## Ga4Au3Sr (#123), (111) slab
r2SCAN results
γ_surf: 0.8 J m-2

## Zn7MgO8 (#8)
r2SCAN results
r2SCAN Boltzmann-transport lattice thermal conductivity κ_l along the best-conducting direction at 300 K: 28.34 W/(m K)
κ_L(isotopically pure)/κ_L(natural) − 1 (r2SCAN, 300 K): 7.3 %

## ZnMg4S5 (#160)
r2SCAN+rVV10 results
D_calc: 2.45 g/cm³
energy above the lowest-energy combination of other phases: 57 meV atom⁻¹
cohesive energy (E_coh): 3.93 eV per atom

## SnBeCu2Te4 (#82)
AMSET without the carriers' screening of phonons (r2SCAN's bands fitted to HSE06's, with spin-orbit coupling) results
hole conductivity σ_p from AMSET (10¹⁹ holes/cm³, 600 K): 177 S/cm
AMSET carrier mobility at a p-type doping level of 10¹⁹ cm⁻³ and T = 600 K: 110 cm²/Vs

## Ge2N3H (#36)
Boltzmann equation in r2SCAN results
r2SCAN BTE mode-averaged phonon linewidth normalized by frequency at 300 K: 11.27 %

## AgLaOSe (#129)
r2SCAN results
incompressibility: 74 GPa

## niobium(IV) oxide (#14), (001) slab
r2SCAN+rVV10 results
γ_surf: 1.5 J m-2

## lanthanum dioxide carbonate (#40)
r2SCAN+rVV10 results
net spin moment: 0.0 μB per atom